Calculated properties

CH3C(C)O_ads → CH3CC_ads + O_ads on aluminum-terminated RuAl(100); harmonic transition-state theory on optB88-vdW//rev-vdW-DF2 (remark: the same calculation in rev-vdW-DF2 missed its lab check on barriers); log10(k1/s⁻¹), forward step, T = 200 °C: -0.5; log10(k1/s⁻¹), forward step, T = 300 °C: 1.9; log10(k1/s⁻¹), forward step, T = 400 °C: 3.5; log10 of the reverse reaction rate per site in s⁻¹ at unit coverages and 300 °C: 2.6